Calculated properties

| Compound | Symmetry | System | Theory | Energy relative to the P-43m order [meV/atom] |
|---|---|---|---|---|
| orthorhombic GaB₃P₄ | Amm2 | Imm2 configuration | GGA-PBEsol | 9.230 |